Fe6 P17 Tm6 in I-43m, cubic | PBE | mean atomic volume 16.8 Å3/atom
Ni3Al in Fm-3m | EAM (force field) (remark: without LO-TO splitting) | highest phonon wavenumber at q = 0 (without LO–TO splitting) 353 cm-1
Co2 Fe1 Sn3 in Cmmm, orthorhombic | AM05 | enthalpy of formation -0.12 eV atom⁻¹
Pb1 S2 Sn1 in P2_1/c, monoclinic | SevenNet-0 (machine-learned potential) | enthalpy of formation -0.49 eV atom⁻¹
Cd1 O2 Sn1 in P4mm, tetragonal | PBEsol | mean atomic volume 16.9 Å3/atom
ordered ZrS1.5Se0.5, isolated sheet | PBEsol | enthalpy of formation -1.53 eV atom⁻¹
Co3 Ni2 Si10 in C2/m, monoclinic | r²SCAN | near-Fermi-level density of states (DOS, window half-width ≈ 0.4 eV) 0.205 states/eV per atom
Fe1 Ni1 Si3 Tm1 in I4/mmm, tetragonal | PBE | lattice constant a 3.826 Å | c 24.49 Å